Calculated properties

We ran hybrid DFT (HSE06) on orthorhombic Co2Cr2NiPt3 (space group Fmmm, No. 69) (remark: doubtful: the cell isn't fully relaxed) and found that its density of states within about 0.4 eV of the Fermi level is 0.396 states/eV per atom, its spin polarisation near the Fermi level is -18.80 %, its shear modulus (Hill average) is 41.59 GPa, its Young's modulus (Hill average) is 115.0 GPa, its largest spin moment on one atom is 3.394 μB and its Poisson's ratio (Hill average) is 0.382.
We ran hybrid DFT (HSE06) on Hf_{Ba} (site 1 of 2) in trigonal Ba3CaO9Ru2 (space group P-3m1, No. 164) (1 in 6) and found that its density of states within about 0.4 eV of the Fermi level is 0.302 states/eV per atom.
When V_{P}[0] (site 3 of 5) in monoclinic Mo8P5 (space group Pm, No. 6) (26-atom cell) is calculated with HSEsol, the density of states within about 0.4 eV of the Fermi level is 0.486 states/eV per atom.
When Sn_{Bi} in monoclinic Bi2Cs3 (space group C2/c, No. 15) (12.5% Sn) is calculated with DFT (r2SCAN), the density of states within about 0.4 eV of the Fermi level is 0.882 states/eV per atom.
We ran DFT (LDA) on O_{F} in cubic ordered Hf0.5Ti0.5F3 (space group Fm-3m, No. 225) (16.7% O) and found that its density of states within about 0.4 eV of the Fermi level is 0.397 states/eV per atom, its spin polarisation near the Fermi level is 76.88 %, its net spin moment of the cell is 1 μB and its largest spin moment on one atom is 0.830 μB.
When Sn_{i}[0] in orthorhombic Ge2Nb5Sn (space group Fmmm, No. 69) (32-atom cell) is calculated with hybrid DFT (HSE06), the density of states within about 0.4 eV of the Fermi level is 0.396 states/eV per atom.
We ran DFT-PBEsol on Te substituting for Sb in In4N2PSb (space group Amm2) (1 in 4) and found that its density of states within about 0.4 eV of the Fermi level is 0.214 states/eV per atom.
We ran DFT-PBEsol on Pt4NiAlCo4 (space group Cmmm) and found that its density of states within about 0.4 eV of the Fermi level is 1.061 states/eV per atom, its spin polarisation near the Fermi level is -53.74 %, its shear modulus (Hill average) is 113.8 GPa, its Young's modulus (Hill average) is 293.2 GPa, its highest zone-centre vibration of the computed cell is 326.3 cm⁻¹ and its largest spin moment on one atom is 1.877 μB.
When V_{Ru}[0] (site 5 of 5) in monoclinic RhRu5 (space group C2/m, No. 12) (36-atom cell) is calculated with DFT-PBEsol, the density of states within about 0.4 eV of the Fermi level is 0.939 states/eV per atom.
When Mo_{Pd}[0] (next to 2 Mg, 2 Mo and 8 Pd) in tetragonal MgMoPd6 (space group P4/mmm, No. 123) (32-atom cell) is calculated with hybrid DFT (HSE06), the density of states within about 0.4 eV of the Fermi level is 0.367 states/eV per atom.
When monoclinic Au2Cu4La3 (space group C2/m, No. 12) is calculated with hybrid DFT (HSE06), the density of states within about 0.4 eV of the Fermi level is 0.569 states/eV per atom.
When rhombohedral LaP2Y (space group R-3m, No. 166) is calculated with HSE12s, the density of states within about 0.4 eV of the Fermi level is 0.065 states/eV per atom.
When Cl substituting for S (site 1 of 3) in HfSnS3Te (space group P3m1) (1 in 12) is calculated with SCAN+rVV10, the density of states within about 0.4 eV of the Fermi level is 0.395 states/eV per atom.
When YRu4P12 (space group Im-3) is calculated with BEEF-vdW, the density of states within about 0.4 eV of the Fermi level is 0.195 states/eV per atom.
We ran SG4 on Cd_{Ga} (site 2 of 3) in tetragonal Ca2Ga4Ir3Zn (space group P-4m2, No. 115) (1 in 16) and found that its density of states within about 0.4 eV of the Fermi level is 0.455 states/eV per atom.
When V_{Y}[0] in tetragonal AlTaY (space group P4/nmm, No. 129) (24-atom cell) is calculated with DFT-PBEsol, the density of states within about 0.4 eV of the Fermi level is 0.941 states/eV per atom.
When V_{Nb}[0] (site 2 of 3) in monoclinic CHf5N7Nb3 (space group Pm, No. 6) (32-atom cell) is calculated with mTASK, the density of states within about 0.4 eV of the Fermi level is 0.247 states/eV per atom.
We ran OFR2 on orthorhombic AgAu2 (space group Pnma, No. 62) and found that its density of states within about 0.4 eV of the Fermi level is 0.273 states/eV per atom.
When HfNbSn2S8 (space group P3m1) is calculated with optB86b-vdW, the density of states within about 0.4 eV of the Fermi level is 0.206 states/eV per atom.
We ran DFT (LDA) on tetragonal Ni2Y3Zn (space group P4/mmm, No. 123) and found that its density of states within about 0.4 eV of the Fermi level is 0.721 states/eV per atom.
When Mn_{Pd} in orthorhombic NbPd2 (space group Immm, No. 71) (1 in 18) is calculated with DFT-PBEsol, the density of states within about 0.4 eV of the Fermi level is 0.680 states/eV per atom, the spin polarisation near the Fermi level is -7.60 %, the net spin moment of the cell is 3.215 μB and the largest spin moment on one atom is 3.260 μB.
We ran DFT-PBEsol on Mo_{Nb}[0] (8-fold site) in tetragonal AgMoNb2Ru4 (space group P4/mmm, No. 123) (32-atom cell) and found that its density of states within about 0.4 eV of the Fermi level is 0.703 states/eV per atom.
When a neutral O interstitial in ZrPd9Sb2 (space group P4/mmm) (24-atom cell) is calculated with vdW-DF3-opt1, the density of states within about 0.4 eV of the Fermi level is 0.436 states/eV per atom.
We ran DFT (r2SCAN) on rhombohedral Ag3Bi3GaS8 (space group R-3m, No. 166) and found that its density of states within about 0.4 eV of the Fermi level is 0.270 states/eV per atom.